Computed values

With PBEsol on HSE06 geometries, we obtain for the C_{Al} defect in 2H-AlN (charge +2, spin 1/2, about Cs symmetry, nucleus: Al with 4 N at 1.86 to 1.88 Å, 1.88 Å from the atom with the most spin, mean of 2 alike) (remark: the isotropic part lacks core polarization) a ²⁷Al isotropic hyperfine coupling constant of -25.2 MHz and a b(²⁷Al) = (A∥ − A_iso)/2 of 0.96 MHz.
With r²SCAN on HSE06 geometries, we obtain for the (H_{i} + V_{Al}) complex in α-Al2O3 (charge 0, spin 1, about C1 symmetry, nucleus: Al with 6 O at 1.82 to 1.99 Å, 4.91 Å from the atom with the most spin) (remark: the ground state is unsure; the isotropic part lacks core polarization) a ²⁷Al isotropic hyperfine coupling constant of -9.71 MHz and a b(²⁷Al) = (A∥ − A_iso)/2 of 0.50 MHz.